First-principles data

At the LAK on r2SCAN geometries level, an In atom (bonded to 6 O; 2.63 Å from the defect) at interstitial H (charge -1; as a hydroxyl; nearest metals Zn at 2.3 Å, Zn at 2.5 Å, In at 2.6 Å, In at 2.6 Å and Ga at 3.0 Å) in non-crystalline InGaZnO4 formed by cooling at 3 kelvin per picosecond (remark: such values missed their lab check, which had only other elements; a learned potential made the glass; it may ionize in a larger cell; metals trap two of the electrons, and in HSE06 such forms are almost never as stable as charge +1) shows a ¹¹⁵In nuclear quadrupole coupling constant (C_Q) of 204 MHz.